Simulation summary

strained cells' stresses (r²SCAN+rVV10) predicts that hexagonal LiGa2SbSe2 (P6_3mc, hexagonal) (temperature: 300, carriers: electrons, doping: 19) has a longitudinal elastic constant supplied to AMSET of 77 GPa.